the reaction of AlCl* with H* forming Al* and HCl* on Al/Ni-terminated NiAl(110) was studied in harmonic transition-state theory on rev-vdW-DF2 (remark: this method missed its lab check on barriers), where its lg(kf/s⁻¹) at 200 °C, site-normalised, unit coverages equals -10.1, its lg(kf/s⁻¹) at 300 °C, site-normalised, unit coverages equals -6.0, its lg(kf/s⁻¹) at 400 °C, site-normalised, unit coverages equals -3.1 and its base-10 logarithm of the per-site reverse rate constant in s⁻¹ at 300 °C and unit coverages equals 12.0. Within harmonic transition-state theory on rev-vdW-DF2, the reaction Ru(Cp)* → Ru(cyclo[CCHCHCHCH])* + H* on Ru(0001) (remark: this method missed its lab check on barriers) is found to have a log10 of the rate constant of the forward reaction in s⁻¹ at 200 °C of 3.2, a log10 of the rate constant of the forward reaction in s⁻¹ at 300 °C of 4.7, a log10 of the rate constant of the forward reaction in s⁻¹ at 400 °C of 5.8 and a base-10 logarithm of the per-site reverse rate constant in s⁻¹ at 300 °C and unit coverages of 3.1. the dissociation step *Al(CH3)Cl → *AlCl + *CH3 on the (111) facet of Ni was studied in harmonic transition-state theory on rev-vdW-DF2 (remark: this method missed its lab check on barriers), where its log10 of the rate constant of the forward reaction in s⁻¹ at 200 °C equals 8.4, its log10 of the rate constant of the forward reaction in s⁻¹ at 300 °C equals 9.0, its log10 of the rate constant of the forward reaction in s⁻¹ at 400 °C equals 9.4 and its base-10 logarithm of the per-site reverse rate constant in s⁻¹ at 300 °C and unit coverages equals 8.2. Within harmonic transition-state theory on r2SCAN+rVV10//rev-vdW-DF2, the dissociation step *Ir(CH2CCH2)(CO)3 → *Ir(CO)3 + *CH2CCH2 on the (111) facet of Ir (remark: the same calculation in rev-vdW-DF2 missed its lab check on barriers; a lower path, on which other bonds change too, may exist) is found to have a log10 of the rate constant of the forward reaction in s⁻¹ at 200 °C of 3.3, a log10 of the rate constant of the forward reaction in s⁻¹ at 300 °C of 5.0, a log10 of the rate constant of the forward reaction in s⁻¹ at 400 °C of 6.3 and a base-10 logarithm of the per-site reverse rate constant in s⁻¹ at 300 °C and unit coverages of 2.8.